Calculated properties

formula & symmetry & method & result \\
\hline
YCuOSe & #129 & SevenNet-l3i5 (machine-learned potential) & shear modulus (Hill average) 25.45 GPa; Young's modulus (Hill average) 69.54 GPa; elastic constant C11 165.2 GPa; elastic constant C12 62.76 GPa; elastic constant C13 58.69 GPa; elastic constant C33 106.7 GPa \\
Na2Ba & P63/mmc & PET-OMAD-S (machine-learned potential) & shear modulus (Hill average) 1.59 GPa; Young's modulus (Hill average) 4.42 GPa; elastic constant C11 9.30 GPa; elastic constant C12 6.25 GPa; elastic constant C13 4.53 GPa; elastic constant C33 10.51 GPa \\
ordered CdS$_{0.2}$Se$_{0.8}$ & #119 & PET-MAD-S 1.6 (machine-learned potential) & shear modulus (Hill average) 15.34 GPa; Young's modulus (Hill average) 41.79 GPa; elastic constant C11 76.09 GPa; elastic constant C12 30.72 GPa; elastic constant C13 44.67 GPa; elastic constant C33 61.24 GPa \\
BeInAlSe$_4$ & #82 & MACE-MPA-0 (machine-learned potential) & shear modulus (Hill average) 22.82 GPa; Young's modulus (Hill average) 57.94 GPa; elastic constant C11 60.18 GPa; elastic constant C12 29.20 GPa; elastic constant C13 34.03 GPa; elastic constant C33 62.94 GPa \\
ScInN2 & P2/m & PET-OMat-S (machine-learned potential) & shear modulus (Hill average) 100.4 GPa; Young's modulus (Hill average) 253.5 GPa; Poisson's ratio (Hill average) 0.262; longitudinal speed of sound in a polycrystal 7.006 km/s; transverse speed of sound in a polycrystal 3.979 km/s; elastic Debye temperature 570.7 K \\
BaIn$_2$O$_4$ & #227 & DFT (PBEsol) & shear modulus (Hill average) 24.16 GPa; Young's modulus (Hill average) 67.82 GPa; elastic constant C11 131.5 GPa; elastic constant C12 110.4 GPa; elastic constant C44 41.68 GPa \\
SnZnS2 & P-3m1 & DFT (PBEsol) & shear modulus (Hill average) 29.25 GPa; Young's modulus (Hill average) 77.35 GPa; elastic constant C11 104.5 GPa; elastic constant C12 41.27 GPa; elastic constant C13 53.56 GPa; elastic constant C33 167.4 GPa \\
Sr$_3$Sc$_2$O$_6$ & #139 & SevenNet-0 (machine-learned potential) & shear modulus (Hill average) 47.11 GPa; Young's modulus (Hill average) 122.6 GPa; elastic constant C11 147.6 GPa; elastic constant C12 102.4 GPa; elastic constant C13 60.45 GPa; elastic constant C33 184.1 GPa \\
Mg$_2$HgGe & #225 & DFT (PBEsol) & shear modulus (Hill average) 34.13 GPa; Young's modulus (Hill average) 86.20 GPa; elastic constant C11 120.1 GPa; elastic constant C12 30.76 GPa; elastic constant C44 28.48 GPa; Poisson's ratio (Hill average) 0.263 \\
ordered Cs$_{1.5}$Rb$_{0.5}$NaAs & #156 & SG4 & shear modulus (Hill average) 7.23 GPa; Young's modulus (Hill average) 17.88 GPa; elastic constant C11 27.06 GPa; elastic constant C12 9.77 GPa; elastic constant C13 8.27 GPa \\
Sc$_2$TiZnC & #123 & MACE-MPA-0 (machine-learned potential) & shear modulus (Hill average) 60.42 GPa; Young's modulus (Hill average) 148.9 GPa; elastic constant C11 171.0 GPa; elastic constant C12 35.17 GPa; elastic constant C13 53.86 GPa; elastic constant C33 216.0 GPa \\
Ba$_3$MoO$_6$ & #12 & SevenNet-l3i5 (machine-learned potential) & shear modulus (Hill average) 22.91 GPa; Young's modulus (Hill average) 63.15 GPa; Poisson's ratio (Hill average) 0.379; longitudinal speed of sound in a polycrystal 4.546 km/s; transverse speed of sound in a polycrystal 2.010 km/s; elastic Debye temperature 259.2 K \\
NiZn2Si & I4/mmm & MACE-MPA-0 (machine-learned potential) & shear modulus (Hill average) 32.01 GPa; Young's modulus (Hill average) 88.64 GPa; elastic constant C11 194.7 GPa; elastic constant C12 131.1 GPa; elastic constant C13 78.68 GPa; elastic constant C33 191.4 GPa \\
La$_2$PTe & #166 & SevenNet-l3i5 (machine-learned potential) & shear modulus (Hill average) 29.77 GPa; Young's modulus (Hill average) 76.63 GPa; elastic constant C11 97.05 GPa; elastic constant C12 34.67 GPa; elastic constant C13 46.84 GPa; elastic constant C33 89.05 GPa \\
Sr$_2$AuNi$_2$ & #71 & PET-OMat-S (machine-learned potential) & shear modulus (Hill average) 23.32 GPa; Young's modulus (Hill average) 61.43 GPa; Poisson's ratio (Hill average) 0.317; longitudinal speed of sound in a polycrystal 3.438 km/s; transverse speed of sound in a polycrystal 1.779 km/s; elastic Debye temperature 211.4 K \\
SnTi$_2$S$_6$ & #12 & rVV10 & shear modulus (Hill average) 16.94 GPa; Young's modulus (Hill average) 44.17 GPa; Poisson's ratio (Hill average) 0.304 \\
ordered Cs$_{0.5}$Rb$_{1.5}$S & #115 & PET-OMat-S (machine-learned potential) & shear modulus (Hill average) 6.83 GPa; Young's modulus (Hill average) 17.77 GPa; elastic constant C11 23.56 GPa; elastic constant C12 12.80 GPa; elastic constant C13 8.03 GPa; elastic constant C33 28.55 GPa \\
CaICl & #12 & PET-MAD-S 1.6+D3(BJ) (machine-learned potential) & shear modulus (Hill average) 8.34 GPa; Young's modulus (Hill average) 21.33 GPa; highest zone-centre vibration of the computed cell 263.5 cm⁻¹; energy of mixing from CaI2 and CaCl2 in the R-3m structure 4.742 meV/atom; Poisson's ratio (Hill average) 0.278 \\
SrMg$_2$Y & #123 & MACE-MPA-0 (machine-learned potential) & shear modulus (Hill average) 17.46 GPa; Young's modulus (Hill average) 43.64 GPa; elastic constant C11 43.53 GPa; elastic constant C12 22.93 GPa; elastic constant C13 22.60 GPa; elastic constant C33 38.81 GPa \\
ZnIn3PSe4 & P1 & PET-MAD-S 1.6 (machine-learned potential) & shear modulus (Hill average) 21.35 GPa; Young's modulus (Hill average) 53.22 GPa; highest zone-centre vibration of the computed cell 327.5 cm⁻¹; Poisson's ratio (Hill average) 0.246; longitudinal speed of sound in a polycrystal 3.512 km/s; transverse speed of sound in a polycrystal 2.038 km/s \\
K$_2$TeI$_6$ & #225 & PET-MAD-S 1.6 (machine-learned potential) & shear modulus (Hill average) 4.09 GPa; Young's modulus (Hill average) 10.91 GPa; elastic constant C11 14.65 GPa; elastic constant C12 9.05 GPa; elastic constant C44 5.27 GPa; Poisson's ratio (Hill average) 0.334 \\
MgBeSi$_2$As$_4$ & #82 & PET-MAD-S 1.6 (machine-learned potential) & shear modulus (Hill average) 40.99 GPa; Young's modulus (Hill average) 102.3 GPa; elastic constant C11 104.1 GPa; elastic constant C12 47.95 GPa; elastic constant C13 50.01 GPa; elastic constant C33 103.6 GPa \\
SrGaScS$_4$ & #125 & DFT (PBEsol) & shear modulus (Hill average) 17.76 GPa; Young's modulus (Hill average) 45.90 GPa; elastic constant C11 61.05 GPa; elastic constant C12 15.92 GPa; elastic constant C13 18.55 GPa \\
Hf$_4$Al & #87 & SevenNet-0 (machine-learned potential) & shear modulus (Hill average) 10.42 GPa; Young's modulus (Hill average) 30.29 GPa; elastic constant C11 138.5 GPa; elastic constant C12 105.8 GPa; elastic constant C13 108.2 GPa; elastic constant C33 104.6 GPa \\
Hf$_3$TiCN$_3$ & #221 & SevenNet-l3i5 (machine-learned potential) & shear modulus (Hill average) 144.9 GPa; Young's modulus (Hill average) 369.7 GPa; elastic constant C11 524.6 GPa; elastic constant C12 149.1 GPa; elastic constant C44 121.8 GPa; Poisson's ratio (Hill average) 0.275 \\
ordered TiSi$_{0.5}$Ge$_{0.5}$O$_4$ & #119 & SevenNet-0 (machine-learned potential) & shear modulus (Hill average) 65.05 GPa; Young's modulus (Hill average) 178.2 GPa; elastic constant C11 339.9 GPa; elastic constant C12 162.7 GPa; elastic constant C13 156.3 GPa; elastic constant C33 425.8 GPa \\
Ti5Au & Cmmm & PET-MAD-S 1.6 (machine-learned potential) & shear modulus (Hill average) 30.92 GPa; Young's modulus (Hill average) 84.96 GPa; Poisson's ratio (Hill average) 0.374; longitudinal speed of sound in a polycrystal 4.649 km/s; transverse speed of sound in a polycrystal 2.085 km/s; elastic Debye temperature 272.4 K \\
Ti2CuPdAl2 & C2/m & SevenNet-0 (machine-learned potential) & shear modulus (Hill average) 41.53 GPa; Young's modulus (Hill average) 112.3 GPa; Poisson's ratio (Hill average) 0.352; longitudinal speed of sound in a polycrystal 5.624 km/s; transverse speed of sound in a polycrystal 2.689 km/s; elastic Debye temperature 361.8 K \\
CaMgGe & #129 & PET-MAD-S 1.6 (machine-learned potential) & shear modulus (Hill average) 37.36 GPa; Young's modulus (Hill average) 88.96 GPa; elastic constant C11 102.5 GPa; elastic constant C12 13.40 GPa; elastic constant C13 28.53 GPa; elastic constant C33 85.48 GPa \\
Cd$_2$Zn$_5$S$_7$ & #160 & PET-MAD-S 1.6 (machine-learned potential) & shear modulus (Hill average) 26.04 GPa; Young's modulus (Hill average) 69.41 GPa; elastic constant C11 103.7 GPa; elastic constant C12 52.10 GPa; elastic constant C13 44.81 GPa; elastic constant C33 133.1 GPa \\
BiGaO$_2$S & #99 & MACE-MPA-0 (machine-learned potential) & shear modulus (Hill average) 40.48 GPa; Young's modulus (Hill average) 107.0 GPa; elastic constant C11 160.8 GPa; elastic constant C12 99.11 GPa; elastic constant C13 56.23 GPa; elastic constant C33 160.1 GPa \\
C2V3Mo & P-3m1 & PET-OMat-S (machine-learned potential) & shear modulus (Hill average) 96.50 GPa; Young's modulus (Hill average) 252.0 GPa; elastic constant C11 408.1 GPa; elastic constant C12 116.0 GPa; elastic constant C13 133.0 GPa; elastic constant C33 368.0 GPa \\